compound; symmetry; case; functional; remark; net μ_spin per cell [Bohr magnetons]; largest single-site spin moment (m_max) [Bohr magnetons]
Bi₂Sb₂STe₅; P1̄; neutral antisite sulfur on the antimony sublattice (SSb), 30-atom cell; PBE+D3(BJ); doubtful: the moment doesn't fit the electron count, so bands are partly filled on this k-mesh; 0.826; 0.162